Computed values

Q: What does PBE+D3(BJ) give for a sheet of Bi2Sb4Te9 [C2/m] (1 layer)?
A: The E_vac − E_VBM is 5.02 eV.

Task: estimate the DFT (r2SCAN) result for a (11-20)-oriented AgTaO3 surface [R-3c] (5.5 Å film).
Answer: E_vac − E_VBM 5.71 eV